{"compound": "Ga6N5P", "space_group": "P3m1", "system": "+2% (0001) biaxial strain", "method": "PET-MAD-S 1.6 (machine-learned potential)", "cell volume per atom [Å³ per atom]": 13.0}